Computed values

compound  symmetry  theory  result
Sc3Ga2  P4/mbm  r2SCAN  Sc 3d orbital occupancy per atom 1.7; DOS-weighted average of E − EF over occupied Sc 3d states -1.15 eV; Ga 4s orbital occupancy per atom 1.2; DOS-weighted average of E − EF over occupied Ga 4s states -6.34 eV; Ga 4p orbital occupancy per atom 2.7; DOS-weighted average of E − EF over occupied Ga 4p states -1.88 eV
CrPt2Au  P4/mmm  r2SCAN  Cr 3d orbital occupancy per atom 4.9; DOS-weighted average of E − EF over occupied Cr 3d states -1.84 eV; Pt 5d orbital occupancy per atom 9.0; DOS-weighted average of E − EF over occupied Pt 5d states -3.19 eV; Au 5d orbital occupancy per atom 9.6; DOS-weighted average of E − EF over occupied Au 5d states -4.75 eV
SnRuSc2  P4/mmm, #123  r2SCAN  Sn 5p orbital occupancy per atom 3.0; DOS-weighted average of E − EF over occupied Sn 5p states -3.03 eV
VGa2NaO6  C2/c, #15  r2SCAN  O 2p orbital occupancy per atom 4.9; barycentre of the filled part of the O 2p band referenced to the valence band edge Ev -2.29 eV
AuTeBr  P2_1/c, #14  r2SCAN+rVV10  Br 4p orbital occupancy per atom 5.5; barycentre of the filled part of the Br 4p band referenced to the valence band edge Ev -1.98 eV
Sr3Zr2O7  I4/mmm  r2SCAN  Zr 4d orbital occupancy per atom 1.8; barycentre of the filled part of the Zr 4d band referenced to the valence band edge Ev -2.92 eV; O 2p orbital occupancy per atom 5.1; barycentre of the filled part of the O 2p band referenced to the valence band edge Ev -1.68 eV
FeMnSc  Imma, #74  r2SCAN  Sc 3d orbital occupancy per atom 2.0; DOS-weighted average of E − EF over occupied Sc 3d states -1.54 eV; Mn 3d orbital occupancy per atom 5.7; DOS-weighted average of E − EF over occupied Mn 3d states -2.74 eV; Fe 3d orbital occupancy per atom 6.8; DOS-weighted average of E − EF over occupied Fe 3d states -2.31 eV
ZnSeO4  Cmcm  r2SCAN  Zn 3d orbital occupancy per atom 9.9; barycentre of the filled part of the Zn 3d band referenced to the valence band edge Ev -4.06 eV; Se 4p orbital occupancy per atom 1.4; barycentre of the filled part of the Se 4p band referenced to the valence band edge Ev -5.78 eV; O 2p orbital occupancy per atom 5.0; barycentre of the filled part of the O 2p band referenced to the valence band edge Ev -2.75 eV
GaBaKF6  P312, #149  r2SCAN  Ga 4p orbital occupancy per atom 0.5; barycentre of the filled part of the Ga 4p band referenced to the valence band edge Ev -2.41 eV; F 2p orbital occupancy per atom 5.7; barycentre of the filled part of the F 2p band referenced to the valence band edge Ev -0.99 eV
Rh4ScCa2Sb3  P-4m2, #115  r2SCAN  Sb 5p orbital occupancy per atom 3.7; DOS-weighted average of E − EF over occupied Sb 5p states -3.82 eV
La2GeSe  P4/mmm, #123  r2SCAN+rVV10  La 5d orbital occupancy per atom 2.0; La 4f orbital occupancy per atom 0.1; DOS-weighted average of E − EF over occupied La 4f states -1.75 eV; Ge 4s orbital occupancy per atom 1.4; DOS-weighted average of E − EF over occupied Ge 4s states -7.40 eV; Ge 4p orbital occupancy per atom 3.0
RuIrGaAl  Pmmm  r2SCAN  Ru 4d orbital occupancy per atom 7.6; DOS-weighted average of E − EF over occupied Ru 4d states -2.06 eV; Ir 5d orbital occupancy per atom 8.1; DOS-weighted average of E − EF over occupied Ir 5d states -3.07 eV; Ga 4s orbital occupancy per atom 0.9; DOS-weighted average of E − EF over occupied Ga 4s states -7.87 eV
Cu3PdBa4  Pmm2, #25  r2SCAN  Ba 5p orbital occupancy per atom 6.0; DOS-weighted average of E − EF over occupied Ba 5p states -14.26 eV; Pd 4d orbital occupancy per atom 9.7; DOS-weighted average of E − EF over occupied Pd 4d states -2.75 eV; Cu 3d orbital occupancy per atom 9.9; DOS-weighted average of E − EF over occupied Cu 3d states -2.83 eV
HfNb4Mn5  P4/mmm  r2SCAN  Hf 5d orbital occupancy per atom 3.2; DOS-weighted average of E − EF over occupied Hf 5d states -2.10 eV; Nb 4d orbital occupancy per atom 4.3; DOS-weighted average of E − EF over occupied Nb 4d states -2.55 eV; Mn 3d orbital occupancy per atom 5.9; DOS-weighted average of E − EF over occupied Mn 3d states -1.57 eV
tantalum diselenide (TaSe2)  R-3m, #166  r2SCAN+rVV10  Ta 5d orbital occupancy per atom 3.9; Se 4p orbital occupancy per atom 4.3; DOS-weighted average of E − EF over occupied Se 4p states -3.81 eV
C14H28CoNa2O20  P-1, #2  r2SCAN+U+rVV10  O 2p orbital occupancy per atom 4.9; barycentre of the filled part of the O 2p band referenced to the valence band edge Ev -4.03 eV
La2SiO4Se  Pbcm  r2SCAN  La 5d orbital occupancy per atom 1.2; barycentre of the filled part of the La 5d band referenced to the valence band edge Ev -4.10 eV; La 4f orbital occupancy per atom 0.2; barycentre of the filled part of the La 4f band referenced to the valence band edge Ev -3.22 eV; Si 3p orbital occupancy per atom 0.8; barycentre of the filled part of the Si 3p band referenced to the valence band edge Ev -6.13 eV
In2Sr2Ba  P4/mbm, #127  r2SCAN  Ba 5p orbital occupancy per atom 6.0; DOS-weighted average of E − EF over occupied Ba 5p states -14.73 eV; In 5s orbital occupancy per atom 1.6; DOS-weighted average of E − EF over occupied In 5s states -5.10 eV; In 5p orbital occupancy per atom 3.1; DOS-weighted average of E − EF over occupied In 5p states -1.09 eV
KAs4O6At  P6/mmm, #191  r2SCAN+rVV10  O 2p orbital occupancy per atom 4.8; barycentre of the filled part of the O 2p band referenced to the valence band edge Ev -4.55 eV; At 6p orbital occupancy per atom 5.4; barycentre of the filled part of the At 6p band referenced to the valence band edge Ev -1.51 eV
SnCu2Ca5  I4/mcm, #140  r2SCAN  Cu 3d orbital occupancy per atom 9.9; DOS-weighted average of E − EF over occupied Cu 3d states -2.92 eV; Sn 5s orbital occupancy per atom 1.8; DOS-weighted average of E − EF over occupied Sn 5s states -7.16 eV; Sn 5p orbital occupancy per atom 4.5; DOS-weighted average of E − EF over occupied Sn 5p states -1.69 eV
Bi2Ba6NF  Fm-3m, #225  r2SCAN+rVV10  Ba 5p orbital occupancy per atom 6.0; DOS-weighted average of E − EF over occupied Ba 5p states -14.78 eV; Bi 6s orbital occupancy per atom 1.8; DOS-weighted average of E − EF over occupied Bi 6s states -10.98 eV; Bi 6p orbital occupancy per atom 4.7; DOS-weighted average of E − EF over occupied Bi 6p states -2.56 eV
Rb4Th2P6Se18  P-1, #2  r2SCAN+rVV10  Se 4p orbital occupancy per atom 4.5; barycentre of the filled part of the Se 4p band referenced to the valence band edge Ev -2.12 eV
AlHg2CuS4  I-4, #82  r2SCAN  Cu 3d orbital occupancy per atom 9.8; barycentre of the filled part of the Cu 3d band referenced to the valence band edge Ev -1.33 eV; Hg 5d orbital occupancy per atom 10; barycentre of the filled part of the Hg 5d band referenced to the valence band edge Ev -6.99 eV; Al 3p orbital occupancy per atom 1.6; S 3p orbital occupancy per atom 4.9
La2Pt4Ga3As  P-4m2  r2SCAN  Ga 4s orbital occupancy per atom 1.2; DOS-weighted average of E − EF over occupied Ga 4s states -6.94 eV; Ga 4p orbital occupancy per atom 2.1; DOS-weighted average of E − EF over occupied Ga 4p states -3.37 eV; As 4s orbital occupancy per atom 1.6; DOS-weighted average of E − EF over occupied As 4s states -11.86 eV
phosphorus heptabromide (PBr7)  Pnma, #62  r2SCAN+rVV10  P 3p orbital occupancy per atom 2.7; Br 4p orbital occupancy per atom 5.1; barycentre of the filled part of the Br 4p band referenced to the valence band edge Ev -2.39 eV
Zn2GeF8  C2/m, #12  r2SCAN  Zn 3d orbital occupancy per atom 10; barycentre of the filled part of the Zn 3d band referenced to the valence band edge Ev -2.82 eV; Ge 4s orbital occupancy per atom 0.5; barycentre of the filled part of the Ge 4s band referenced to the valence band edge Ev -7.89 eV; Ge 4p orbital occupancy per atom 0.7; barycentre of the filled part of the Ge 4p band referenced to the valence band edge Ev -4.87 eV
Bi2Au  Pa-3, #205  r2SCAN+rVV10  Au 5d orbital occupancy per atom 9.6; DOS-weighted average of E − EF over occupied Au 5d states -5.07 eV; Bi 6s orbital occupancy per atom 1.9; DOS-weighted average of E − EF over occupied Bi 6s states -10.95 eV; Bi 6p orbital occupancy per atom 3.2; DOS-weighted average of E − EF over occupied Bi 6p states -2.91 eV
Ba3PtP  P21/c  r2SCAN+rVV10  Ba 5p orbital occupancy per atom 6.0; DOS-weighted average of E − EF over occupied Ba 5p states -14.03 eV; Pt 5d orbital occupancy per atom 9.5; DOS-weighted average of E − EF over occupied Pt 5d states -2.84 eV; P 3p orbital occupancy per atom 4.9; DOS-weighted average of E − EF over occupied P 3p states -1.90 eV
Mn3Sc2Si  C2, #5  r2SCAN  Sc 3d orbital occupancy per atom 1.9; DOS-weighted average of E − EF over occupied Sc 3d states -1.59 eV; Mn 3d orbital occupancy per atom 5.6; DOS-weighted average of E − EF over occupied Mn 3d states -2.92 eV; Si 3p orbital occupancy per atom 3.4; DOS-weighted average of E − EF over occupied Si 3p states -3.51 eV
Ni8BAs2  C2/m, #12  r2SCAN  Ni 3d orbital occupancy per atom 8.9; DOS-weighted average of E − EF over occupied Ni 3d states -2.01 eV; B 2p orbital occupancy per atom 2.8; DOS-weighted average of E − EF over occupied B 2p states -4.50 eV; As 4s orbital occupancy per atom 1.6; DOS-weighted average of E − EF over occupied As 4s states -13.03 eV
La2BaO4  C2/c, #15  r2SCAN  O 2p orbital occupancy per atom 4.9; barycentre of the filled part of the O 2p band referenced to the valence band edge Ev -1.12 eV
TiNiGe  Pnma  r2SCAN  Ti 3d orbital occupancy per atom 2.9; DOS-weighted average of E − EF over occupied Ti 3d states -1.99 eV; Ni 3d orbital occupancy per atom 8.9; DOS-weighted average of E − EF over occupied Ni 3d states -2.36 eV; Ge 4s orbital occupancy per atom 1.4; DOS-weighted average of E − EF over occupied Ge 4s states -9.65 eV